DFT results

When LaGaSe₂ (space group Pm) is calculated with mBEEF, the hole effective mass (harmonic mean over directions) is 0.346 m₀. We ran r2SCAN on CoGa₂ (space group P4/mmm) ((110)-plane biaxial strain: -1%) and found that its atomic volume is 14.5 Å³ per atom. We ran HSE06 on SrMg2H6 (space group P4/mmm) (at 8 GPa) and found that its computed minimum direct energy gap is 3.692 eV. When Cs₂RbSbF₆ (space group Fm3̄m) is calculated with HSE12s+SOC (remark: without LO-TO splitting), the highest optical phonon frequency at Γ is 466 cm^-1.